- Cs2RbBiF6 (Fm-3m), holes: r2SCAN + SOC thermopower at 600 K for a doping level of 1e+18 cm⁻³ 750 μV/K, thermopower at 600 K for a doping level of 1e+19 cm⁻³ 552 μV/K, thermopower at 600 K for a doping level of 1e+20 cm⁻³ 353 μV/K, thermopower at 600 K for a doping level of 1e+21 cm⁻³ 155 μV/K
- NH4Be2(BO3)F2 (R3), electrons: HSE06 + SOC thermopower at 600 K for a doping level of 1e+18 cm⁻³ -513 μV/K, thermopower at 600 K for a doping level of 1e+19 cm⁻³ -316 μV/K, thermopower at 600 K for a doping level of 1e+20 cm⁻³ -138 μV/K
- La3RuI3 (P21/m), electrons: HSE06 + SOC thermopower at 600 K for a doping level of 1e+18 cm⁻³ 44 μV/K, thermopower at 600 K for a doping level of 1e+19 cm⁻³ 30 μV/K, thermopower at 600 K for a doping level of 1e+20 cm⁻³ -91 μV/K, thermopower at 600 K for a doping level of 1e+21 cm⁻³ -68 μV/K
- HgSnS (Cmcm), holes: r2SCAN + SOC (remark: The undoped crystal's own electrons and holes change the coefficient by 10 μV/K or more up to 10²⁰ per cm³ at 300 K, up to 10²⁰ at 600 K and up to 10²⁰ at 900 K, and the second set's often at heavier doping and lower temperature too. Those values, of which some even have their sign reversed, hang on the overlap, and on giving electrons and holes the same relaxation time. r2SCAN can close a real gap. HSE06 gives these bands no gap) thermopower at 600 K for a doping level of 1e+18 cm⁻³ -15 μV/K, thermopower at 600 K for a doping level of 1e+19 cm⁻³ -14 μV/K, thermopower at 600 K for a doping level of 1e+20 cm⁻³ -3 μV/K, thermopower at 600 K for a doping level of 1e+21 cm⁻³ 33 μV/K
- VCu₃Te₃Se (R3m), holes: r2SCAN + SOC (remark: The undoped crystal's own electrons and holes change the coefficient by 10 μV/K or more up to 10¹⁸ per cm³ at 600 K and up to 10¹⁹ at 900 K, and the second set's often at heavier doping and lower temperature too. Those values hang on the gap, and on giving electrons and holes the same relaxation time. r2SCAN usually makes a gap too narrow. HSE06 gives these bands a gap of 1.03 eV) thermopower at 600 K for a doping level of 1e+18 cm⁻³ 454 μV/K, thermopower at 600 K for a doping level of 1e+19 cm⁻³ 313 μV/K, thermopower at 600 K for a doping level of 1e+20 cm⁻³ 162 μV/K, thermopower at 600 K for a doping level of 1e+21 cm⁻³ 87 μV/K
- delafossite ScAgO₂, holes: HSE06 + SOC thermopower at 600 K for a doping level of 1e+18 cm⁻³ 788 μV/K, thermopower at 600 K for a doping level of 1e+19 cm⁻³ 589 μV/K, thermopower at 600 K for a doping level of 1e+20 cm⁻³ 392 μV/K, thermopower at 600 K for a doping level of 1e+21 cm⁻³ 205 μV/K
- argyrodite Li₆O₅PCl, holes: HSE06 + SOC (remark: The holes are so heavy that they may hop rather than move in bands, which the calculation assumes) thermopower at 600 K for a doping level of 1e+18 cm⁻³ 934 μV/K, thermopower at 600 K for a doping level of 1e+19 cm⁻³ 735 μV/K, thermopower at 600 K for a doping level of 1e+20 cm⁻³ 537 μV/K, thermopower at 600 K for a doping level of 1e+21 cm⁻³ 340 μV/K
- Sr2GaSbO6 (I4/m), electrons: HSE06 + SOC thermopower at 600 K for a doping level of 1e+18 cm⁻³ -424 μV/K, thermopower at 600 K for a doping level of 1e+19 cm⁻³ -232 μV/K, thermopower at 600 K for a doping level of 1e+20 cm⁻³ -80 μV/K
- CaSO4·2H2O (C2/c), holes: r2SCAN + SOC (remark: The holes are so heavy that they may hop rather than move in bands, which the calculation assumes) thermopower at 600 K for a doping level of 1e+18 cm⁻³ 886 μV/K, thermopower at 600 K for a doping level of 1e+19 cm⁻³ 688 μV/K, thermopower at 600 K for a doping level of 1e+20 cm⁻³ 489 μV/K, thermopower at 600 K for a doping level of 1e+21 cm⁻³ 292 μV/K
- RbSb2Se4 (P-1), holes: HSE06 + SOC thermopower at 600 K for a doping level of 1e+18 cm⁻³ 612 μV/K, thermopower at 600 K for a doping level of 1e+19 cm⁻³ 414 μV/K, thermopower at 600 K for a doping level of 1e+20 cm⁻³ 222 μV/K, thermopower at 600 K for a doping level of 1e+21 cm⁻³ 68 μV/K
- V₄Bi₆CaO₂₀ (P1̄), conduction electrons: HSE06 + SOC (remark: The electrons are so heavy that they may hop rather than move in bands, which the calculation assumes) thermopower at 600 K for a doping level of 1e+18 cm⁻³ -737 μV/K, thermopower at 600 K for a doping level of 1e+19 cm⁻³ -539 μV/K, thermopower at 600 K for a doping level of 1e+20 cm⁻³ -340 μV/K, thermopower at 600 K for a doping level of 1e+21 cm⁻³ -138 μV/K
- YOF (Pnma), holes: r2SCAN + SOC thermopower at 600 K for a doping level of 1e+18 cm⁻³ 835 μV/K, thermopower at 600 K for a doping level of 1e+19 cm⁻³ 637 μV/K, thermopower at 600 K for a doping level of 1e+20 cm⁻³ 440 μV/K, thermopower at 600 K for a doping level of 1e+21 cm⁻³ 249 μV/K
- CsIOF₄ (Pnma), holes: r2SCAN + SOC (remark: The holes are so heavy that they may hop rather than move in bands, which the calculation assumes) thermopower at 600 K for a doping level of 1e+18 cm⁻³ 856 μV/K, thermopower at 600 K for a doping level of 1e+19 cm⁻³ 658 μV/K, thermopower at 600 K for a doping level of 1e+20 cm⁻³ 460 μV/K, thermopower at 600 K for a doping level of 1e+21 cm⁻³ 262 μV/K
- Hf3O3N2 (Cm), holes: HSE06 + SOC thermopower at 600 K for a doping level of 1e+18 cm⁻³ 742 μV/K, thermopower at 600 K for a doping level of 1e+19 cm⁻³ 544 μV/K, thermopower at 600 K for a doping level of 1e+20 cm⁻³ 347 μV/K, thermopower at 600 K for a doping level of 1e+21 cm⁻³ 162 μV/K
- holmium hydride oxide (F4̄3m), holes: r2SCAN + SOC thermopower at 600 K for a doping level of 1e+18 cm⁻³ 850 μV/K, thermopower at 600 K for a doping level of 1e+19 cm⁻³ 652 μV/K, thermopower at 600 K for a doping level of 1e+20 cm⁻³ 453 μV/K, thermopower at 600 K for a doping level of 1e+21 cm⁻³ 257 μV/K
- Cd3ZnTe4 (P-43m), holes: r2SCAN + SOC thermopower at 600 K for a doping level of 1e+18 cm⁻³ 569 μV/K, thermopower at 600 K for a doping level of 1e+19 cm⁻³ 372 μV/K, thermopower at 600 K for a doping level of 1e+20 cm⁻³ 186 μV/K, thermopower at 600 K for a doping level of 1e+21 cm⁻³ 65 μV/K
- Cu2InAlSe2S2 (P1), electrons: HSE06 + SOC thermopower at 600 K for a doping level of 1e+18 cm⁻³ -366 μV/K, thermopower at 600 K for a doping level of 1e+19 cm⁻³ -180 μV/K, thermopower at 600 K for a doping level of 1e+20 cm⁻³ -59 μV/K
- SnZn₂GeAs₄ (I4̄), conduction electrons: r2SCAN + SOC (remark: The undoped crystal's own electrons and holes change the coefficient by 10 μV/K or more up to 10¹⁸ per cm³ at 900 K, and the second set's often at heavier doping and lower temperature too. Those values hang on the gap, and on giving electrons and holes the same relaxation time. r2SCAN usually makes a gap too narrow. HSE06 gives these bands a gap of 0.82 eV) thermopower at 600 K for a doping level of 1e+18 cm⁻³ -193 μV/K, thermopower at 600 K for a doping level of 1e+19 cm⁻³ -111 μV/K, thermopower at 600 K for a doping level of 1e+20 cm⁻³ -116 μV/K
- TmPO4 (I41/amd), holes: HSE thermopower at 600 K for a doping level of 1e+18 cm⁻³ 800 μV/K, thermopower at 600 K for a doping level of 1e+19 cm⁻³ 602 μV/K, thermopower at 600 K for a doping level of 1e+20 cm⁻³ 406 μV/K, thermopower at 600 K for a doping level of 1e+21 cm⁻³ 228 μV/K
- barite-type rubidium perchlorate, holes: r2SCAN + SOC (remark: The holes are so heavy that they may hop rather than move in bands, which the calculation assumes) thermopower at 600 K for a doping level of 1e+18 cm⁻³ 906 μV/K, thermopower at 600 K for a doping level of 1e+19 cm⁻³ 707 μV/K, thermopower at 600 K for a doping level of 1e+20 cm⁻³ 509 μV/K, thermopower at 600 K for a doping level of 1e+21 cm⁻³ 311 μV/K
- YSiTe3 (P-31m), electrons: r2SCAN + SOC (remark: The undoped crystal's own electrons and holes change the coefficient by 10 μV/K or more up to 10¹⁸ per cm³ at 900 K, and the second set's often at heavier doping and lower temperature too. Those values hang on the gap, and on giving electrons and holes the same relaxation time. r2SCAN usually makes a gap too narrow. HSE06 gives these bands a gap of 1.21 eV) thermopower at 600 K for a doping level of 1e+18 cm⁻³ -598 μV/K, thermopower at 600 K for a doping level of 1e+19 cm⁻³ -401 μV/K, thermopower at 600 K for a doping level of 1e+20 cm⁻³ -213 μV/K, thermopower at 600 K for a doping level of 1e+21 cm⁻³ -63 μV/K
- HgMgSi₂P₄ (I4̄), conduction electrons: HSE06 + SOC thermopower at 600 K for a doping level of 1e+18 cm⁻³ -523 μV/K, thermopower at 600 K for a doping level of 1e+19 cm⁻³ -329 μV/K, thermopower at 600 K for a doping level of 1e+20 cm⁻³ -174 μV/K, thermopower at 600 K for a doping level of 1e+21 cm⁻³ -82 μV/K
- ZnRbBP₂O₈ (P1̄), conduction electrons: r2SCAN + SOC thermopower at 600 K for a doping level of 1e+18 cm⁻³ -510 μV/K, thermopower at 600 K for a doping level of 1e+19 cm⁻³ -314 μV/K, thermopower at 600 K for a doping level of 1e+20 cm⁻³ -136 μV/K
- MgCa₂O₃ (Immm), holes: r2SCAN + SOC thermopower at 600 K for a doping level of 1e+18 cm⁻³ 741 μV/K, thermopower at 600 K for a doping level of 1e+19 cm⁻³ 543 μV/K, thermopower at 600 K for a doping level of 1e+20 cm⁻³ 349 μV/K, thermopower at 600 K for a doping level of 1e+21 cm⁻³ 177 μV/K